{"compound": "diamond cubic Si", "space_group": "Fd-3m", "system": "Au on Si's site next to interstitial C, charge 0, spin 3/2, about Cs symmetry, nucleus: Si with 4 Si at 2.32 to 2.36 Å, 3.39 Å from the atom with the most spin, mean of 2 alike", "method": "PBEsol on HSE06 geometries", "remark": "a state with opposed spins is lower; the ground state is unsure; not a gapped ground state in this method", "site spin magnetisation (Voronoi-cell integration) [electrons]": 0.073}